Calculated properties

At the r2SCAN+rVV10 with HSE06 band edges level, Al vacancy in In3AlSb4 [P-43m] shows a zero phonon line (electron capture at charge -2) of 0.56 eV, a relaxation energy (electron capture at charge -2) of 0.10 eV, a mean phonon energy (electron capture at charge -2) of 15 meV, a lower bound on the Huang Rhys factor (electron capture at charge -2) of 7.1, a classical barrier to nonradiative capture (electron capture at charge -2) of 0.50 eV and an emission peak if radiative (electron capture at charge -2) of 0.45 eV. At the r2SCAN with HSE06 band edges level, V(O) in pyrochlore scandium disilicate (site 48f at 0.43 0.12 0.12) (remark: further charges may be stable) shows a zero phonon line (hole capture at charge +1) of 4.07 eV, a relaxation energy (hole capture at charge +1) of 1.53 eV, a mean phonon energy (hole capture at charge +1) of 77 meV, a lower bound on the Huang Rhys factor (hole capture at charge +1) of 19.9, a classical barrier to nonradiative capture (hole capture at charge +1) of 1.06 eV and an emission peak if radiative (hole capture at charge +1) of 2.54 eV.